crystal; case; functional; remark; zinc-67 quadrupolar coupling C_Q [MHz]; quadrupolar asymmetry
a-InGaZnO4 (cooling rate 3 K/ps); Zn atom (bonded to 4 O at 1.91 to 2.13 Å), defect-free, melt-quenched sample 8; r2SCAN; "such values missed their lab check; a learned potential made the glass"; -26.8; 0.26